| crystal | symmetry | case | method | remark | result |
|---|---|---|---|---|---|
| ordered In0.25Al0.75P | P-4m2 | neutral phosphorus self-interstitial, relative to the pure elements, supercell of 64 atoms | SevenNet-0 (machine-learned potential) | - | formation enthalpy 2.20 eV |
| Y3Al2 | P4/mbm | neutral Al-on-Y antisite (4-fold site), 30-atom cell | DFT (r2SCAN) | - | average displacement of first-nearest-neighbor atoms away from the defect site 0.107 Å; displacement d_max of the most displaced host atom 0.178 Å |
| cubic AsB | F-43m | - | DFT (PBEsol) | - | maximum zone-centre phonon frequency ω_max of the modelled cell 728.5 cm^-1 |
| FeLiO3 | Pnna | (1 0 0) face, 4.8-Å-thick slab | DFT (r2SCAN) | not the ground state | VBM depth below vacuum 7.04 eV |
| Cu3GeLa2 | Fmmm | neutral germanium-on-copper antisite defect (site 2 of 2), supercell of 36 atoms | DFT (PBEsol) | - | electronic density of states near the Fermi level (within about 0.4 eV) 0.679 states/eV per atom |
| Bi2In6SbSe3 | C2/m | - | BEEF-vdW | - | electronic density of states near the Fermi level (within about 0.4 eV) 0.409 states/eV per atom |
| At2Cd | Fdd2 | - | HISS+SOC | - | CBM effective mass 0.15 m0 |
| AlFe9Ga2 | P-3m1 | - | hybrid DFT (HSE06) | - | E_form -0.13 eV atom⁻¹ |
| CuGeTi | P6_3mc | neutral copper-on-germanium antisite defect, relative to the pure elements, supercell of 36 atoms | DFT (PBEsol) | - | formation enthalpy 1.03 eV |
| BaSi2 | P6/mmm | neutral S interstitial, 36-atom cell | DFT (PBEsol) | - | electronic density of states near the Fermi level (within about 0.4 eV) 0.525 states/eV per atom |
| Ag3Te2 | P2 | gold incorporated on the silver sublattice (10-fold site), 1/18 substitution | DFT (r2SCAN) | - | electronic density of states near the Fermi level (within about 0.4 eV) 0.470 states/eV per atom |
| LiO8 | P-1 | beryllium incorporated on the lithium sublattice, 1/4 substitution | MACE-MPA-0 (machine-learned potential) | doubtful: it includes the strain energy of another functional's geometry | substitution energy -0.30 eV |
| Hf8Sn | I4/mmm | (1 0 0) face, 4.7-Å-thick slab | DFT (PBEsol) | - | specific surface energy 2.09 J/m2 |
| InLa7 | Fm-3m | neutral indium vacancy, 32-atom host supercell, La-rich regime | hybrid DFT (HSE06) | doubtful: it includes the strain energy of another functional's geometry | formation enthalpy 0.99 eV |
| La4N2O3 | C2/m | (0 1 0) face, 3.7-Å-thick slab | HSE12 | - | calculated smallest direct gap 2.489 eV |
| Au2MgYZn2 | P-3m1 | (11-20) face, 6.7-Å-thick slab | DFT (PBEsol) | - | electron work function 4.21 eV |